Compound	Space group	System	Method	Ionization energy [eV]
BAs	P63/mmc, hexagonal	free-standing 2D crystal, 2 layers thick	vdW-DF-cx	5.10
tetragonal HfO2(100) surface	-	8.9 Å thick film	HSE06@PBE	6.29
AgCl	-	thin (001)-oriented layer, film thickness ~11 Å	vdW-DF-cx	5.53
ordered InP0.5Sb0.5(11-20) surface	R3m, rhombohedral	4.4 Å thick film	LDA	5.14